Calculated properties

- GaAlSb2 (P-4m2), temperature: 300, grain: 20: DFT (r2SCAN) lattice thermal conductivity κ_L in the c direction at 300 K from the phonon BTE with the r2SCAN functional 40.58 W m-1 K-1
- SrZnOTe (Cmcm): r²SCAN with the gap of HSE06, with independent particles maximum principal index of refraction at λ = 532 nm 2.83
- Hf3C2S (P6_3/mmc): DFT (r2SCAN) density ρ 11.61 g cm⁻³, signed distance to the hull of all other phases (positive above) -7 meV per atom, cohesion energy 7.57 eV per atom, D(E_F) 0.15 per eV per atom
- Al2Mo3O12 (aluminum molybdate) (R-3c): hybrid DFT (HSE06) calculated energy band gap 5.22 eV
- ZnNi9O10 (P-1): r²SCAN+U, with HSE06's ε∞ maximum zone-center phonon frequency with LO-TO splitting 591 cm-1
- α-silver gallium oxide (R-3m): hybrid DFT (HSE06) enthalpy of formation -1.28 eV per atom
- BiMgO3 (R3): AMSET without the carriers' screening of phonons (r²SCAN's bands fitted to HSE06's, with spin-orbit coupling) electron mobility at 900 K (AMSET) 2 cm²/(V s), peak n-type thermoelectric power factor S²σ at 900 K from AMSET 1.9 μW/(cm K²), AMSET thermopower at n = 10¹⁹ cm⁻³ and T = 900 K -433 uV/K, maximum n-type thermoelectric figure of merit at 900 K for an assumed κ_L 0.16, second-best-axis μ_n at 900 K computed with AMSET 1 cm²/(V s), Fröhlich scattering rate for electrons in the pristine material at 900 K 694.0 per ps
- Ta2Ru5SiB2 (P4/mbm): r²SCAN, with independent particles film extinction coefficient at 248 nm 2.89, n_film(248 nm) 2.64
- Hf2Ta2C3 (C2/m), compare: mixture: RPBE bandgap computed using the RPBE functional 0.00 eV
- MoF6 (molybdenum hexafluoride) (Pnma), (0 1 0) surface: r²SCAN+rVV10 ionization energy 11.04 eV
- RbScPo2 (R-3m): Boltzmann equation in r²SCAN fraction of the phonon thermal conductivity carried by interband tunneling at 300 K (r2SCAN BTE) 4.60 %, lattice thermal conductivity anisotropy ratio κ_max/κ_min at 300 K (BTE, r2SCAN) 1.22, minimum over directions of the lattice thermal conductivity κ_l at 300 K from r2SCAN Boltzmann transport 1.93 W m-1 K-1, ⟨Γ/ω⟩ (phonon BTE, r2SCAN, 300 K) 3.66 %, average κ_L (r2SCAN, 300 K) 2.22 W m-1 K-1
- CuV2(PO4)3 (C2): r²SCAN+U calculated energy band gap 0.36 eV
- La2GaP (Cmcm): hybrid DFT (HSE06) thermal-conductivity-weighted median phonon mean free path at 300 K from HSE06 BTE calculations 29.6 nm, relative weight of the four-phonon channel in the scattering of phonons that carry heat, from HSE06-based Boltzmann transport at 300 K 8.4 %
- Ga4Se(1 3 0) surface (I4/m): r²SCAN+rVV10 work function φ 4.48 eV
- ZrTi2 (P6/mmm): DFT (r2SCAN) G-modulus 50 GPa, Young's modulus E 128 GPa
- W4Mo (I4/m): DFT (r2SCAN) K_0 311 GPa
- MnCoB (Fmmm): DFT (r2SCAN) enthalpy of formation -0.22 eV per atom
- BaO3 (Aea2): PBE0 magnetic moment per atom 0.00 Bohr magnetons per atom
- Ta2Cr3Al (R-3m): r²SCAN, intrinsic part, bands filled at 300 K unconventional spin Hall conductivity (r²SCAN, spin polarisation along the spin flow) 70 ħ/e S/cm, r2SCAN SHC -394 ħ/e S/cm
- InGe2SbTe5 (P3m1): r²SCAN+rVV10 density ρ 6.33 g cm⁻³, signed distance to the hull of all other phases (positive above) 48 meV per atom, cohesion energy 3.04 eV per atom, D(E_F) 0.33 per eV per atom; vs observed: InGe2SbTe5 (trigonal, P-3m1): density 6.4356 g/cm³ (X-ray density from lattice parameters)
- ZrSe2 (P-3m1): AMSET (r²SCAN's bands fitted to HSE06's, with spin-orbit coupling) relative contribution of polar optical phonons to electron scattering in the pure crystal at 300 K 96 %, AMSET peak σS² along the most favourable axis divided by σS² along the least favourable axis at equal n-type doping and 300 K 3.5, n-type PF_max at 300 K (AMSET, best axis) 46.8 μW/(cm K²), electrical conductivity at an electron concentration of 10¹⁹ cm⁻³ and 300 K (AMSET) 117 S/cm, AMSET carrier mobility at an n-type doping level of 10¹⁹ cm⁻³ and T = 300 K 73 cm²/(V s)
- NbTcAl (P4/nmm): DFT (r2SCAN) enthalpy of formation -0.48 eV per atom
- ZnBe2S3 (Fdd2), (100) surface: DFT (r2SCAN) ionization energy 6.62 eV
- InAlSe2 (I4/mcm): HSEsol volume 24.8 Å³ per atom
- Cu2Al2TeSe3 (C2): DD-r²SCANH with spin-orbit coupling calculated energy band gap 2.21 eV
- K3In4Bi4 (C2/m): r²SCAN+rVV10 magnetic moment per atom 0.00 Bohr magnetons per atom
- Lu2TeO6 (lutetium tellurate) (P4_2/mnm): DFT (r2SCAN) calculated Kane energy E_P of the lowest direct interband transition 0.00 eV
- TiGaSi (Cmcm): Meep, on r²SCAN polarization extinction ratio (PER) of the wire grid at 365 nm 40.0 dB, WGP transmittance at 365 nm 63 %
- MgHgZn2S4 (I-42m): DFT (r2SCAN) lattice thermal conductivity along the most conductive direction at 300 K (BTE, r2SCAN) 3.92 W m-1 K-1
- ScInS3 (Cmc2_1): r²SCAN+rVV10 calculated energy band gap 1.50 eV
- LuCu4Al8 (I4/mmm): DFT (r2SCAN) enthalpy of formation -0.32 eV per atom
- Ca2Pd2Bi (Immm): DFT (r2SCAN) intermediate-to-maximum principal plasma frequency ratio 0.55, solar absorption efficiency of a flat surface 48 %, luminous transmittance in daylight (10 nm film) 27 %, plasmonic FOM (−Re ε/Im ε) at 633 nm 0.00, power reflection coefficient at 633 nm 52 %, polarised reflectance contrast ΔR at 633 nm 17 points